{"compound": "(0001)-oriented hexagonal Mg3YZn3 surface", "space_group": "No. 176", "system": "slab thickness = 11.4 Å", "method": "DFT-PBEsol", "electron work function [eV]": 3.78}
{"compound": "(001)-oriented orthorhombic SrMgSn surface", "space_group": "No. 62", "system": "slab thickness = 4.4 Å", "method": "DFT-PBEsol", "EA [eV]": 2.15}
{"compound": "PtCu4Ga", "space_group": "P-3m1", "system": "(10-10) surface, 3.6 Å film", "method": "DFT-r2SCAN", "electron work function [eV]": 4.49}
{"compound": "trigonal ordered Sn0.3125Ge0.375Si0.3125", "space_group": "No. 156", "system": "neutral v_{Sn} (next to 3 Ge and 1 Si), 64-atom host supercell", "method": "r2SCAN+D3(BJ)", "DOS near EF (about ±0.4 eV) [states/eV per atom]": 0.138}
{"compound": "trigonal Sc3HfC2Sb2", "space_group": "No. 156", "system": "Zr_{Sc} (site 2 of 3), 1/12 substitution", "method": "MS-B86bl", "DOS near EF (about ±0.4 eV) [states/eV per atom]": 0.436}
{"compound": "tetragonal BaSrLa2Ti4O12", "space_group": "No. 139", "method": "DFT-PBEsol", "formation energy per atom [eV per atom]": -3.35}
{"compound": "SnZnSSe", "system": "sheet", "method": "DFT-r2SCAN", "computed widest gap in the density of states around EF [eV]": 2.050, "computed E_LUMO − E_HOMO [eV]": 2.050}
{"compound": "(100)-oriented tetragonal Ni7GaP2 surface", "space_group": "No. 139", "system": "slab thickness = 3.6 Å", "method": "WC", "remark": "doubtful: it includes the strain energy of another functional's geometry", "surface energy per unit area [J/m²]": 2.22}